First-principles data

intermetallic WNi<sub>3</sub> (No. 194) was studied in PET-OMat-S (machine-learned potential) (remark: without LO-TO splitting), where its highest Γ-point phonon frequency equals 256 1/cm.
tin zirconium titanium oxide (SnZrTi<sub>2</sub>O<sub>8</sub>) (No. 89) was studied in CHGNet 0.3.0 (machine-learned potential) (remark: without LO-TO splitting), where its highest Γ-point phonon frequency equals 702 1/cm.
Within PBEsol, intermetallic NbPt (No. 221) (remark: without LO-TO splitting) is found to have a highest Γ-point phonon frequency of 36 1/cm.
Within PET-OMat-S+D3(BJ) (machine-learned potential), InGeS<sub>3</sub> (No. 12) (remark: without LO-TO splitting) is found to have a highest Γ-point phonon frequency of 417 1/cm.
intermetallic LaHg<sub>2</sub>Al (No. 225) was studied in PBEsol (remark: without LO-TO splitting), where its highest Γ-point phonon frequency equals 139 1/cm.
intermetallic Co<sub>7</sub>SnAl<sub>4</sub> (No. 164) was studied in SevenNet-l3i5 (machine-learned potential) (remark: without LO-TO splitting), where its highest Γ-point phonon frequency equals 336 1/cm.
Bi2InGaC2O2 (P3m1) was studied in r²SCAN (remark: without LO-TO splitting), where its highest Γ-point phonon frequency equals 599 1/cm.
K2H4CoS2O10 (P-1) was studied in MACE-MPA-0 (machine-learned potential) (remark: without LO-TO splitting), where its highest Γ-point phonon frequency equals 3458 1/cm.
Within SevenNet-l3i5 (machine-learned potential), vanadium nickel silicide (VNi<sub>2</sub>Si) (No. 11) (remark: without LO-TO splitting) is found to have a highest Γ-point phonon frequency of 392 1/cm.
PbZnSn2SeS3 (Cm) was studied in PET-OMat-S (machine-learned potential) (remark: doubtful: it relaxed to a cell whose proportions differ from the given one's by over 8%; without LO-TO splitting), where its highest Γ-point phonon frequency equals 292 1/cm.
mercury bismuth iodide (Hg<sub>3</sub>BiI<sub>3</sub>) (No. 6) was studied in PET-OMAD-S (machine-learned potential) (remark: without LO-TO splitting), where its highest Γ-point phonon frequency equals 155 1/cm.
Within PBEsol, sodium bismuth lead oxide (NaBiPb<sub>2</sub>O<sub>6</sub>) (No. 12) (remark: without LO-TO splitting) is found to have a highest Γ-point phonon frequency of 577 1/cm.
ordered Zn<sub>0.2</sub>Hg<sub>0.8</sub>Se<sub>0.4</sub>Te<sub>0.6</sub> (No. 119) was studied in LDA (remark: without LO-TO splitting), where its highest Γ-point phonon frequency equals 206 1/cm.
lead cadmium zinc selenide (PbCd<sub>2</sub>ZnSe<sub>4</sub>) (No. 6) was studied in SevenNet-l3i5 (machine-learned potential) (remark: without LO-TO splitting), where its highest Γ-point phonon frequency equals 188 1/cm.
When Nb2O5 (H, P2/m) is measured, the highest zone-centre phonon is 995 cm⁻¹ (298 K). N-Nb<sub>2</sub>O<sub>5</sub> was studied in PBEsol (remark: without LO-TO splitting), where its highest Γ-point phonon frequency equals 1000 1/cm.
Yb<sub>4</sub>SiSe<sub>3</sub> (No. 139) was studied in PET-OMat-S (machine-learned potential) (remark: without LO-TO splitting), where its highest Γ-point phonon frequency equals 320 1/cm.
BeNa<sub>2</sub>GeP<sub>2</sub> (No. 156) was studied in PBEsol (remark: without LO-TO splitting), where its highest Γ-point phonon frequency equals 678 1/cm.
intermetallic AuSnBi (No. 166) was studied in rVV10 (remark: without LO-TO splitting), where its highest Γ-point phonon frequency equals 119 1/cm.
Within PBEsol, a sheet of SnS2 (remark: without LO-TO splitting) is found to have a highest Γ-point phonon frequency of 356 1/cm.
Within PET-OMat-S+D3(BJ) (machine-learned potential), Na<sub>2</sub>H<sub>11</sub>PO<sub>8</sub> (No. 31) (+3% uniaxial strain along [100]) (remark: without LO-TO splitting) is found to have a highest Γ-point phonon frequency of 3503 1/cm.
Within PBEsol, calcium hafnium oxide (Ca<sub>4</sub>Hf<sub>3</sub>O<sub>10</sub>) (No. 139) (remark: without LO-TO splitting) is found to have a highest Γ-point phonon frequency of 816 1/cm.
Within PET-OMat-S (machine-learned potential), CaCu4In2Sn (R-3m) (remark: without LO-TO splitting) is found to have a highest Γ-point phonon frequency of 206 1/cm.
Within PBEsol, intermetallic MgTi<sub>2</sub>Pt<sub>9</sub> (No. 123) (remark: without LO-TO splitting) is found to have a highest Γ-point phonon frequency of 290 1/cm.
Within PBEsol, Cs<sub>2</sub>TeCl<sub>4</sub>Br<sub>2</sub> (No. 139) (remark: without LO-TO splitting) is found to have a highest Γ-point phonon frequency of 264 1/cm.